Ga<sub>3</sub>AlN<sub>2</sub>AsP (Cm, no. 8) was studied in revPBE+D3(BJ) (remark: doubtful: it includes the strain energy of another functional's geometry), where its energy of mixing from Ga3AlN2P2 and Ga3AlN2As2 in the Cmm2 structure equals 3.000 meV/atom.